Computed values

formula; functional; remark; binding energy of the free neutral atom to the sheet (positive if bound) [eV]
adatom of H on free-standing monolayer MoS2 (2H) under 2% biaxial tension; HSE06; not checked against measurements; 0.78
an adatom of Si on free-standing monolayer 2H-WS2; HSE06; not checked against measurements; 0.97